DFT results

We ran r2SCAN meta-GGA on Sr₂Pt₃AgZn₄ [P4̄m2, #115] and found that its CIELAB lightness is 83, its redness (a*) is -1, its CIELAB b* is 10 and its metric chroma C*ab is 10. We ran r2SCAN meta-GGA on Y₂CuAu [Amm2, #38] and found that its V/N is 22.8 Å³ per atom. We ran r2SCAN meta-GGA on HfNi₁₂Ga₃ [P4/mmm, #123] and found that its total spin magnetic moment with spin-orbit coupling is 2.31 μB per formula unit. When ThSiTe [I4/mmm] is calculated with r2SCAN+rVV10, the C11 is 144 GPa, the C12 is 46.9 GPa, the C13 is 62.3 GPa, the C33 is 103 GPa, the C44 is 57.8 GPa and the C66 is 65.4 GPa.